Relaxed structures from a DFT study of Al(N(CH3)2)3I adsorbed on Al/Cu-terminated θ-CuAl2(101)

They can include metastable forms and reference structures, such as a clean host or a free molecule. Learned potentials proposed many of the starting structures, and made any amorphous part.

A slab (Al65C6Cu32H18IN3), relaxed in rev-vdW-DF2 with the first 40 atoms held:
125
Lattice="14.366 0 0 -5.9777 13.0633 0 0 0 25" pbc="T T F"
Al 4.841 0.175 6
Al 9.481 1.808 6
Al -0.245 3.441 6
Al 4.395 5.074 6
Al 9.035 6.707 6
Al -0.691 8.339 6
Al 3.949 9.972 6
Al 8.589 11.605 6
Cu 0.677 1.055 6.348
Cu 5.317 2.688 6.348
Cu 9.958 4.321 6.348
Cu 0.232 5.954 6.348
Cu 4.872 7.587 6.348
Cu 9.512 9.22 6.348
Cu -0.214 10.852 6.348
Cu 4.426 12.485 6.348
Al 12.49 0.901 6.696
Al 2.764 2.534 6.696
Al 7.404 4.167 6.696
Al -2.322 5.8 6.696
Al 2.318 7.433 6.696
Al 6.958 9.066 6.696
Al -2.768 10.699 6.696
Al 1.872 12.332 6.696
Al 7.045 1.556 7.896
Al 11.685 3.189 7.896
Al 1.959 4.822 7.896
Al 6.599 6.455 7.896
Al -3.127 8.088 7.896
Al 1.513 9.721 7.896
Al 6.153 11.353 7.896
Al -3.573 12.986 7.896
Cu 4.492 1.402 8.244
Cu 9.132 3.035 8.244
Cu -0.594 4.668 8.244
Cu 4.046 6.301 8.244
Cu 8.686 7.934 8.244
Cu -1.04 9.567 8.244
Cu 3.6 11.2 8.244
Cu 8.24 12.833 8.244
Al 10.027 0.655 8.583
Al 0.258 2.288 8.577
Al 4.945 3.925 8.596
Al 9.585 5.53 8.602
Al -0.116 7.175 8.597
Al 4.506 8.818 8.578
Al 9.141 10.436 8.599
Al -0.574 12.076 8.581
Al 12.469 0.84 9.73
Al 2.732 2.464 9.687
Al -2.765 10.648 9.739
Al 7.387 4.115 9.772
Al -2.361 5.759 9.752
Al 2.309 7.399 9.768
Al 6.935 9 9.77
Al 1.845 12.287 9.755
Cu 3.635 0.091 10.131
Cu 8.274 1.726 10.146
Cu 7.827 6.619 10.148
Cu -1.861 8.236 10.132
Cu 2.729 9.898 10.135
Cu 7.371 11.507 10.145
Cu 3.19 5.046 10.248
Cu -1.45 3.444 10.297
Al 0.707 4.723 10.384
Al 5.722 1.514 10.513
Al 5.29 6.432 10.514
Al 9.924 8.023 10.494
Al 0.172 9.694 10.5
Al 4.824 11.304 10.514
Al -4.874 12.852 10.485
Al 10.377 3.178 10.557
Al 0.259 2.093 11.517
Al 4.919 3.84 11.611
Al 4.409 8.741 11.637
Al 9.95 0.567 11.652
Al 9.569 5.471 11.665
Al 9.052 10.345 11.673
Al -0.659 12.023 11.657
Cu 2.353 3.506 11.919
Cu 7.427 0.346 12.039
Cu 12.084 1.884 11.961
Cu -2.738 6.866 11.986
Cu 1.848 8.531 11.984
Cu 6.531 10.117 12.041
Cu -3.18 11.757 12.026
Cu 7.007 5.244 12.053
Al -2.773 9.399 12.245
Al 2.763 1.157 12.32
Al 7.432 2.852 12.348
Al 1.901 11.024 12.326
Al -1.158 4.995 12.383
Al 1.91 6.114 12.408
Al 6.953 7.737 12.353
Al 6.496 12.593 12.361
Al -0.456 7.729 12.611
H 0.582 3.067 14.178
H -1.057 2.437 14.409
H 2.299 3.714 14.421
N -0.941 4.564 14.369
N 2.098 5.857 14.437
H 2.702 7.916 14.527
H 3.814 4.608 14.603
H 11.462 5.408 14.623
C -0.359 3.235 14.716
H 11.531 3.638 14.655
H 4.013 6.745 14.721
H -2.587 7.24 14.738
N -0.512 7.775 14.68
H 1.23 9.022 14.761
C 2.751 4.594 14.893
C 12.054 4.556 14.975
Al 0.23 6.008 15.038
C 2.962 6.954 14.981
H -2.243 8.924 15.138
H -0.297 9.844 15.098
C -1.88 7.891 15.264
C 0.263 8.909 15.261
H -0.186 3.154 15.803
H 2.683 4.498 15.99
H 12.113 4.567 16.076
H 2.872 7.013 16.078
H -1.868 7.65 16.34
H 0.414 8.771 16.345
I 0.303 5.745 17.586

A slab (Al65C6Cu32H18IN3), relaxed in rev-vdW-DF2 with the first 40 atoms held:
125
Lattice="14.366 0 0 -5.9777 13.0633 0 0 0 25" pbc="T T F"
Al 4.841 0.175 6
Al 9.481 1.808 6
Al -0.245 3.441 6
Al 4.395 5.074 6
Al 9.035 6.707 6
Al -0.691 8.339 6
Al 3.949 9.972 6
Al 8.589 11.605 6
Cu 0.677 1.055 6.348
Cu 5.317 2.688 6.348
Cu 9.958 4.321 6.348
Cu 0.232 5.954 6.348
Cu 4.872 7.587 6.348
Cu 9.512 9.22 6.348
Cu -0.214 10.852 6.348
Cu 4.426 12.485 6.348
Al 12.49 0.901 6.696
Al 2.764 2.534 6.696
Al 7.404 4.167 6.696
Al -2.322 5.8 6.696
Al 2.318 7.433 6.696
Al 6.958 9.066 6.696
Al -2.768 10.699 6.696
Al 1.872 12.332 6.696
Al 7.045 1.556 7.896
Al 11.685 3.189 7.896
Al 1.959 4.822 7.896
Al 6.599 6.455 7.896
Al -3.127 8.088 7.896
Al 1.513 9.721 7.896
Al 6.153 11.353 7.896
Al -3.573 12.986 7.896
Cu 4.492 1.402 8.244
Cu 9.132 3.035 8.244
Cu -0.594 4.668 8.244
Cu 4.046 6.301 8.244
Cu 8.686 7.934 8.244
Cu -1.04 9.567 8.244
Cu 3.6 11.2 8.244
Cu 8.24 12.833 8.244
Al 10.041 0.655 8.579
Al 0.3 2.285 8.593
Al 4.944 3.922 8.592
Al 9.58 5.535 8.572
Al -0.188 7.169 8.579
Al 4.5 8.823 8.569
Al 9.145 10.445 8.585
Al -0.573 12.069 8.606
Al 2.268 7.391 9.607
Al 2.742 2.483 9.732
Al -2.364 5.753 9.736
Al 6.934 9.023 9.737
Al -2.783 10.655 9.746
Al 1.872 12.302 9.749
Al 12.473 0.863 9.771
Al 7.389 4.103 9.767
Cu -1.442 3.39 10.149
Cu 7.827 6.611 10.132
Cu 7.372 11.526 10.143
Cu 3.628 0.095 10.151
Cu 8.271 1.722 10.153
Cu 3.167 5.018 10.17
Cu -1.892 8.238 10.183
Cu 2.729 9.935 10.166
Al 5.737 1.483 10.509
Al 10.361 3.14 10.5
Al 5.318 6.402 10.486
Al 9.883 8.062 10.486
Al 0.163 9.619 10.523
Al 4.812 11.369 10.518
Al -4.913 12.964 10.524
Al 0.563 5.045 10.716
Al 4.463 8.75 11.527
Al 0.252 2.263 11.61
Al 4.89 3.814 11.634
Al 9.494 5.455 11.647
Al 9.945 0.597 11.704
Al 9.037 10.391 11.672
Al -0.666 11.996 11.653
Cu 1.915 8.41 11.837
Cu 7.445 0.283 12.035
Cu 12.081 1.986 12.032
Cu 2.34 3.63 11.966
Cu 6.991 5.228 12.042
Cu -2.814 6.872 11.998
Cu 6.519 10.142 12.026
Cu -3.206 11.792 12.036
Al -0.262 7.224 12.234
Al 2.768 1.244 12.338
Al 12.018 4.494 12.308
Al 3.003 6.328 12.319
Al 7.133 7.789 12.298
Al -2.825 9.402 12.257
Al 7.413 2.816 12.358
Al 1.761 10.901 12.418
Al 6.502 12.65 12.356
H 4.08 10.07 14.068
H 4.678 7.998 14.234
H 0.284 5.243 14.261
N 3.149 6.494 14.272
N -0.097 7.345 14.266
N 1.947 10.194 14.292
Al 1.755 8.071 14.408
H 5.274 6.337 14.47
H -1.075 9.229 14.485
H 2.128 4.635 14.591
H 3.484 11.646 14.644
C 4.46 7.037 14.725
C 3.334 10.554 14.72
H -2.097 7.812 14.823
H -0.02 10.885 14.797
H -1.323 5.713 14.85
C -0.256 5.992 14.858
C -1.081 8.228 14.94
H 3.864 4.611 14.951
C 2.949 5.223 15.021
H 1.282 12.054 15.099
C 1.015 10.985 15.152
H 4.445 7.199 15.815
H 3.51 10.244 15.763
H 0.11 5.97 15.898
H -0.849 8.321 16.014
H 2.738 5.429 16.082
H 1.076 10.65 16.198
I 1.927 8.082 17.094

A slab (Al65C6Cu32H18IN3), relaxed in rev-vdW-DF2 with the first 40 atoms held:
125
Lattice="14.366 0 0 -5.9777 13.0633 0 0 0 25" pbc="T T F"
Al 4.841 0.175 6
Al 9.481 1.808 6
Al -0.245 3.441 6
Al 4.395 5.074 6
Al 9.035 6.707 6
Al -0.691 8.339 6
Al 3.949 9.972 6
Al 8.589 11.605 6
Cu 0.677 1.055 6.348
Cu 5.317 2.688 6.348
Cu 9.958 4.321 6.348
Cu 0.232 5.954 6.348
Cu 4.872 7.587 6.348
Cu 9.512 9.22 6.348
Cu -0.214 10.852 6.348
Cu 4.426 12.485 6.348
Al 12.49 0.901 6.696
Al 2.764 2.534 6.696
Al 7.404 4.167 6.696
Al -2.322 5.8 6.696
Al 2.318 7.433 6.696
Al 6.958 9.066 6.696
Al -2.768 10.699 6.696
Al 1.872 12.332 6.696
Al 7.045 1.556 7.896
Al 11.685 3.189 7.896
Al 1.959 4.822 7.896
Al 6.599 6.455 7.896
Al -3.127 8.088 7.896
Al 1.513 9.721 7.896
Al 6.153 11.353 7.896
Al -3.573 12.986 7.896
Cu 4.492 1.402 8.244
Cu 9.132 3.035 8.244
Cu -0.594 4.668 8.244
Cu 4.046 6.301 8.244
Cu 8.686 7.934 8.244
Cu -1.04 9.567 8.244
Cu 3.6 11.2 8.244
Cu 8.24 12.833 8.244
Al 10.028 0.662 8.584
Al 0.32 2.278 8.576
Al 4.968 3.904 8.608
Al 9.586 5.553 8.574
Al -0.151 7.176 8.585
Al 4.495 8.822 8.596
Al 9.139 10.44 8.579
Al -0.616 12.069 8.568
Al 12.458 0.865 9.701
Al 2.301 7.375 9.736
Al 1.844 12.305 9.66
Al 2.742 2.487 9.76
Al 7.422 4.121 9.773
Al -2.358 5.752 9.751
Al 6.937 9.009 9.759
Al -2.805 10.64 9.765
Cu 3.606 0.106 10.143
Cu -1.445 3.366 10.125
Cu 3.183 4.994 10.142
Cu -1.912 8.257 10.15
Cu 7.358 11.513 10.112
Cu 8.315 1.751 10.227
Cu 7.828 6.618 10.161
Cu 2.749 9.94 10.211
Al 5.712 1.547 10.463
Al 0.631 4.797 10.504
Al 5.294 6.41 10.504
Al 9.898 8.052 10.514
Al 0.18 9.654 10.521
Al -4.913 12.945 10.483
Al 10.373 3.101 10.564
Al 4.744 11.501 10.653
Al -0.668 12.013 11.511
Al 0.231 2.217 11.637
Al 4.854 3.88 11.636
Al 4.455 8.75 11.614
Al 9.521 5.457 11.658
Al -0.227 7.098 11.663
Al 9.052 10.39 11.66
Cu 7.412 0.297 11.877
Cu 12.117 1.988 11.991
Cu 2.333 3.606 12.03
Cu 7.012 5.18 12.043
Cu -2.756 6.88 12.037
Cu 1.904 8.468 11.97
Cu 6.535 10.158 12.015
Cu -3.197 11.772 12.029
Al 9.939 0.633 12.204
Al 6.763 12.717 12.233
Al 2.671 1.196 12.329
Al 12.104 4.504 12.315
Al 2.314 6.101 12.35
Al 6.951 7.738 12.351
Al -2.811 9.377 12.353
Al 1.783 11.052 12.388
Al 7.16 2.733 12.524
H 5.179 0.829 13.871
H 9.644 2.8 14.201
N 9.831 0.672 14.251
H -0.46 11.646 14.33
N 6.88 2.02 14.394
H 4.784 2.478 14.432
N 1.649 11.235 14.354
H 4.728 11.792 14.416
Al 7.944 0.241 14.523
H -0.037 9.925 14.525
C 5.457 1.617 14.589
H 11.255 2.203 14.627
H 3.541 10.273 14.664
H 11.787 0.074 14.829
C 10.176 2.02 14.768
C 0.254 10.953 14.803
C 4.771 12.772 14.909
H 2.122 9.263 14.995
C 2.529 10.284 15.09
H 6.369 3.927 15.188
H 8.107 3.569 15.251
C 7.111 3.131 15.37
H 5.305 1.24 15.616
H 9.931 2.106 15.84
H 0.179 11.068 15.896
H 4.52 12.659 15.977
H 2.584 10.553 16.156
H 7.002 2.764 16.401
I 7.801 0.144 17.188

A slab (Al65C6Cu32H18IN3), relaxed in rev-vdW-DF2 with the first 40 atoms held:
125
Lattice="14.366 0 0 -5.9777 13.0633 0 0 0 25" pbc="T T F"
Al 4.841 0.175 6
Al 9.481 1.808 6
Al -0.245 3.441 6
Al 4.395 5.074 6
Al 9.035 6.707 6
Al -0.691 8.339 6
Al 3.949 9.972 6
Al 8.589 11.605 6
Cu 0.677 1.055 6.348
Cu 5.317 2.688 6.348
Cu 9.958 4.321 6.348
Cu 0.232 5.954 6.348
Cu 4.872 7.587 6.348
Cu 9.512 9.22 6.348
Cu -0.214 10.852 6.348
Cu 4.426 12.485 6.348
Al 12.49 0.901 6.696
Al 2.764 2.534 6.696
Al 7.404 4.167 6.696
Al -2.322 5.8 6.696
Al 2.318 7.433 6.696
Al 6.958 9.066 6.696
Al -2.768 10.699 6.696
Al 1.872 12.332 6.696
Al 7.045 1.556 7.896
Al 11.685 3.189 7.896
Al 1.959 4.822 7.896
Al 6.599 6.455 7.896
Al -3.127 8.088 7.896
Al 1.513 9.721 7.896
Al 6.153 11.353 7.896
Al -3.573 12.986 7.896
Cu 4.492 1.402 8.244
Cu 9.132 3.035 8.244
Cu -0.594 4.668 8.244
Cu 4.046 6.301 8.244
Cu 8.686 7.934 8.244
Cu -1.04 9.567 8.244
Cu 3.6 11.2 8.244
Cu 8.24 12.833 8.244
Al 10.035 0.648 8.581
Al 0.312 2.282 8.581
Al 4.953 3.903 8.59
Al 9.586 5.547 8.581
Al -0.127 7.181 8.586
Al 4.452 8.827 8.623
Al 9.156 10.438 8.572
Al -0.572 12.062 8.616
Al 12.462 0.855 9.735
Al 6.919 9.033 9.707
Al 1.868 12.289 9.742
Al 2.751 2.474 9.761
Al 7.383 4.145 9.751
Al -2.347 5.738 9.755
Al 2.281 7.422 9.81
Al -2.787 10.642 9.761
Cu 3.65 0.088 10.149
Cu 8.275 1.764 10.115
Cu -1.46 3.348 10.145
Cu 3.203 4.995 10.112
Cu 7.8 6.634 10.115
Cu 7.394 11.525 10.121
Cu -1.9 8.263 10.15
Cu 2.773 9.86 10.383
Al 5.714 1.581 10.485
Al 10.35 3.189 10.507
Al 0.659 4.701 10.467
Al 9.91 8.044 10.479
Al -4.878 12.947 10.502
Al 5.179 6.613 10.645
Al 0.218 9.685 10.561
Al 4.838 11.259 10.578
Al -0.204 7.028 11.509
Al 9.977 0.594 11.575
Al 4.88 3.898 11.639
Al 9.081 10.381 11.628
Al -0.565 12.041 11.632
Al 0.225 2.185 11.673
Al 9.491 5.494 11.67
Cu 7.42 0.453 11.966
Cu 12.052 1.987 12.031
Cu 2.36 3.564 12.025
Cu 6.963 5.301 12.02
Cu -2.748 6.862 12.021
Cu 6.584 10.175 12.013
Cu -3.144 11.762 12.032
Al 2.326 6.042 12.217
Al 7.212 7.833 12.243
Al 7.427 2.92 12.34
Cu 1.812 8.484 12.282
Al 4.487 8.758 12.348
Al -2.857 9.353 12.329
Al 6.674 12.701 12.286
Al 2.789 1.193 12.355
Al 12.033 4.48 12.361
Al 2.2 11.267 12.427
H -0.077 10.134 13.908
H 4.639 11.678 14.028
H -0.864 8.565 14.123
H 3.732 6.633 14.311
H 9.651 0.046 14.448
N 1.233 8.516 14.411
N 2.572 11.282 14.447
H 0.227 6.64 14.508
N 4.418 8.663 14.457
C -0.062 9.217 14.514
H 5.472 6.812 14.59
C 3.835 12.044 14.68
H 5.787 10.304 14.759
H 1.441 13.061 14.754
C 4.484 7.224 14.854
H 6.496 8.697 14.928
C 1.014 7.197 15.048
Al 2.738 9.449 15.043
H 1.919 6.58 15.051
C 5.594 9.294 15.135
H 0.542 11.573 15.132
C 1.523 12.052 15.191
H -0.316 9.459 15.564
H 4.145 11.963 15.737
H 4.33 7.108 15.941
H 0.688 7.33 16.095
H 5.436 9.326 16.226
H 1.812 12.135 16.25
I 2.725 9.444 17.603
